DFT results

- Ti2Ru5Al3 (P2/m), (110) surface, 5.5 Å film: HSE06 (remark: doubtful: it includes the strain energy of another functional's geometry) surface energy 3.01 J/m2
- VP2S6 (R3), sheet, 1 layer: rVV10 magnetic moment 0.11 μB/atom
- (100)-oriented tetragonal Mn2Hg5 surface (P4/mbm, no. 127), d_slab = 14.6 Å: r2SCAN+rVV10 work function 4.20 eV
- monoclinic Ti7FeIn4N4 (C2/m, no. 12), pair in the close arrangement: rMS-RPBEl (remark: doubtful: it includes the strain energy of another functional's geometry) interaction energy of the pair (negative for attraction) 0.179 eV
- triclinic W2Te5Se (P1, no. 1): r2SCAN+rVV10 volume 25.1 Å³/atom
- tetragonal Ti2IrSi2 (P4/mbm, no. 127): r2SCAN calculated band gap 0.00 eV
- spinel GeCu2O4 (I41/amd, no. 141), substitutional Ru impurity at the Cu site, 1 of 8 replaced: r2SCAN+rVV10 (remark: doubtful: the moment doesn't fit the electron count, so bands are partly filled on this k-mesh) net spin moment of the cell 2.367 μB, largest spin moment on one atom 1.922 μB
- rhombohedral HfSnS2 (R-3m, no. 166): PBEsol density of states within about 0.4 eV of the Fermi level 0.433 states/eV per atom